[r2SCAN meta-GGA] Fe5Si3 (space group Im-3m): formation energy from the elements = -0.2 eV/atom [lab value: Fe5Si3 (P63/mcm): formation enthalpy = -245 kJ/mol, or -0.317 eV/atom (298 K)]
[r2SCAN meta-GGA] rhombohedral Ba2CuPd3 (space group R-3m): formation energy from the elements = -0.5 eV/atom
[r2SCAN meta-GGA] tetragonal Au2Ca2Y (space group P4/mbm): formation energy from the elements = -0.7 eV/atom
[r2SCAN meta-GGA] triclinic Na4O5W (space group P-1): formation energy from the elements = -2.2 eV/atom
[r2SCAN meta-GGA] hexagonal AsC2Ta4Zn (space group P-6m2): formation energy from the elements = -0.5 eV/atom
[r2SCAN meta-GGA] monoclinic As6Ca3HfSc2 (space group C2/m): formation energy from the elements = -1.3 eV/atom
[r2SCAN meta-GGA] Pd2InSe3 (space group P-3m1): formation energy from the elements = -0.5 eV/atom
[r2SCAN meta-GGA] Mo2Rh9Zn (space group P4/mmm): formation energy from the elements = -0.2 eV/atom